Simulation summary

r²SCAN run on Ru6In5Sn (Cmmm), -1% biaxial strain in the (001) plane finished: volume per atom = 16.3 Å³ per atom